beta-Ga2O3 (C2/m), Mg–N defect pair (Mg_Ga–N_O), charge +3, spin 1/2, on the O site with 3 Ga at a mean 1.91 Å and the Ga site with 6 O at a mean 2.00 Å, about C1 symmetry, nucleus: Mg with 5 O at 1.93 to 2.17 Å, part of the defect, 2.62 Å from the atom with the most spin; r2SCAN on HSE06 geometries (remark: the isotropic part lacks core polarization); isotropic hyperfine constant a(²⁵Mg) 0.35 MHz; ²⁵Mg axial hyperfine parameter b (A∥ = a + 2b) 0.16 MHz